Calculated properties

compound & space group & system & method & remark & result \\
\hline
bare W(110) & - & reaction HfCp(NMe2)3 → C11H22HfN3* + H* (by C-H scission; HfCp(NMe2)3 = (cyclopentadienyl)tris(dimethylamido)hafnium) at a full inhibitor layer of methanethiol (bound by MeSH → CH3S* + ½ H2; 8.1 per nm²), less one molecule per cell,, 1.48 nm² cell, gas at 10 Pa & transition-state theory on r2SCAN+rVV10 & not checked against measurements; an unconfirmed saddle; the reference layer relaxed to a lower form; with estimated vibrations & Arrhenius activation energy of the reaction from the adsorbed state (250 °C) 2.15 eV; log10 of the prefactor of the reaction from the adsorbed state in s⁻¹ (250 °C) 8.2; log10 of the rate constant of the reaction from the adsorbed state in s⁻¹ (250 °C) -12.5; log10 of the reaction probability per collision (250 °C) -25.6 \\
CHNH on the Ni/Si-terminated (111) surface of NiSi & - & - & rev-vdW-DF2 & this method missed its lab check & formation energy (against CH4(g), NH3(g) and H2(g)) 0.68 eV \\
Si(OEt)4 adsorbed on Si(100)-(2×1), with one NH2 and one H on each dimer, and every NH2 on the same side of the row & - & associative (non-dissociative) adsorption at 0.85 nm⁻² & r2SCAN+rVV10 & - & shortest hydrogen bond (N-H···O, from the surface's H to the acceptor) 2.11 Å; largest change in C-O bond length on adsorption 0.017 Å; largest change in Si-O bond length on adsorption 0.014 Å \\
amorphous SiO2 with 2.1 OSiMe3 and 2.1 OH per nm² & - & O atom (in CH2O2; bonded to H and C; donating an H bond to O) of reacted HCOOH (turned into C2H5O2 (with CH3 from the slab, on Si)), coverage 0.69 × 10¹⁴ cm⁻² & HSE06 ΔSCF on r2SCAN+rVV10 geometries & not checked against measurements; one small patch, and a learned potential made the glass; the surface is metastable, as it has a lower form; other products may be lower & core-level O 1s binding-energy shift (relative to O bonded to H and C in gaseous HCOOH) -3.36 eV \\
decomposition of chemisorbed or physisorbed RhI$_{2}$ to surface-bound RhI and I on Al/Rh-terminated RhAl(110) & - & - & harmonic transition-state theory on r2SCAN+rVV10//rev-vdW-DF2 & the same calculation in rev-vdW-DF2 missed its lab check on barriers & log10 of the forward rate constant in s⁻¹ (200 °C) 6.3; log10 of the forward rate constant in s⁻¹ (300 °C) 7.4; log10 of the forward rate constant in s⁻¹ (400 °C) 8.1; log10 of the backward rate constant in s⁻¹ (300 °C, per site at unit coverages) 9.6 \\
Ga1 In1 O4 Zn1 & P2/m, monoclinic & oxygen-tungsten pair ($\mathrm{O_{i}}$–$\mathrm{W_{In}}$), Ga and Zn ordered in rows, charge +3, on the In site with 6 O at 2.17 to 2.23 Å and the O site with 1 Ga at 1.94 Å and 3 In at 2.21 to 2.23 Å, atom: In with 7 O at 2.13 to 2.63 Å, 3.4 Å from the defect & HSE06 ΔSCF on r2SCAN geometries & such values missed their lab check, which had only other elements & core-level In 3d binding-energy shift (relative to the same site in the perfect crystal) 1.14 eV; core-level In 3d binding-energy shift (relative to the mean over In's sites in the perfect crystal) 1.12 eV \\
bare Mo(110) & - & Cl atom (bonded to Mo, and to 3 Mo of the surface; one of 2 alike) of intact adsorbed MoCl5, coverage 0.89 per nm² & r2SCAN+rVV10 & may be in another magnetic state; at best metastable, as a reacted form is lower & bond length Cl-Mo 2.58 Å; shortest bond length Cl-Mo (to the surface) 2.52 Å; longest bond length Cl-Mo (to the surface) 2.81 Å; height above the adsorbate-free surface's top heavy atom 2.1 Å \\
gas-phase dissociation ZnMe(StBu) → Zn(StBu) + CH3 & - & - & r2SCAN-D4//ωB97X-D3(BJ) & not checked against measurements & bond dissociation energy at 0 K 2.90 eV \\
the gas-phase reaction AlH2(MeCp) → AlH + cyclo[C(CH3)CHCH2CHCH] & - & - & ωB97M(2)//PBE0-D3(BJ) & the same calculation in ωB97M-V missed its lab check on main-group barriers; a bond opens before this saddle, over an unknown barrier & activation enthalpy at 298 K (one step) 213.6 kJ/mol \\
dissociation of adsorbed MoOBr$_{2}$ into MoBr$_{2}$* and O* on Si-terminated Mo$_{3}$Si(110) & - & - & optB88-vdW//rev-vdW-DF2 & the same calculation in rev-vdW-DF2 missed its lab check & activation barrier from the adsorbed reactant 0.56 eV \\
an N vacancy near the interface of Si3N4 on the polar faces of GaN & - & 6.0 Å into the GaN from interface 2, the N face, (000-1), of GaN against Si3N4, total charge +1, reaction: the N vacancy + H2 → 2 H on its cations & DFT (r2SCAN) & one path at one site in one model; the H2 is bound to the site; a doubtful saddle; no saddle lies above both ends; only H's modes are counted; not checked against measurements & zero-point correction to the forward barrier (with hydrogen) 0.000 eV; zero-point correction to the forward barrier (with deuterium) 0.000 eV; zero-point correction to the reverse barrier (with hydrogen) 0.031 eV; zero-point correction to the reverse barrier (with deuterium) 0.022 eV; zero-point correction to the reaction energy (with hydrogen) -0.031 eV; zero-point correction to the reaction energy (with deuterium) -0.022 eV \\
acac ligand detachment from Rh(acac)3* to give Rh(acac)2* + acac* on Rh(111) with Si preadsorbed at 10.2 × 10¹⁴ atoms/cm² & - & 1.57 nm² cell, acac: acetylacetonate & harmonic transition-state theory on optB88-vdW//rev-vdW-DF2 & the same calculation in rev-vdW-DF2 missed its lab check on clean surfaces' barriers; the saddle is mainly another motion than the bond's breaking; may be too fast, as any rise to the separated fragments isn't counted & log10 of the forward rate constant in s⁻¹ (200 °C) 9.2; log10 of the forward rate constant in s⁻¹ (300 °C) 9.9; log10 of the forward rate constant in s⁻¹ (400 °C) 10.4; log10 of the reaction probability per collision from the gas (300 °C) 0.0 \\